Calculated properties

According to r²SCAN+rVV10, Ni2CuIn (P4/mmm) has a density of states within about 0.4 eV of the Fermi level of 0.456 states/eV per atom.
At the DFT-LDA level, TaNb5S6 (P-31m) (+2% biaxial strain in the (0001) plane) shows a density of states within about 0.4 eV of the Fermi level of 0.606 states/eV per atom and a mean in-plane stress, positive in tension of 6.046 GPa.
According to r2SCAN meta-GGA, Nb$_2$MoAl$_9$ (Fmmm) has a density of states within about 0.4 eV of the Fermi level of 0.310 states/eV per atom and a highest zone-centre vibration of the computed cell of 398.7 cm⁻¹.
According to HISS, SrCu$_2$Ga (C2/m) (remark: doubtful) has a density of states within about 0.4 eV of the Fermi level of 0.409 states/eV per atom.